First-principles data

We ran LDA on r²SCAN+rVV10 geometries on (001)-oriented monoclinic P21/c Hf₀.₅Zr₀.₅O₂ between two O-ended IrO₂(100) electrodes, short-circuited (8 cation planes thick, ordered alloy, clamped to the polar phase's lattice, twofold axis a along the polar phase's long axis, rutile IrO2 strained to fit the film, abrupt single-domain model) (remark: not checked against measurements; the reference film became distorted at an interface) and found that its relative energy (same capacitor with a polar film = 0) is 14 meV per formula unit and its part of the energy relative to the polar capacitor that comes from the two interfaces and the field is 0.54 J m⁻².

We ran PBEsol on r²SCAN+rVV10 geometries on a shorted capacitor of tetragonal (P42/nmc) HfO2 (100) between Rh(110) electrodes (8 cation planes thick, clamped to the polar phase's lattice, pseudocubic indices, fourfold axis in the plane along the polar phase's long axis, fcc Rh strained to fit the film, abrupt single-domain model) (remark: not checked against measurements) and found that its relative energy (same capacitor with a polar film = 0) is 74 meV per formula unit and its part of the energy relative to the polar capacitor that comes from the two interfaces and the field is -0.08 J m⁻².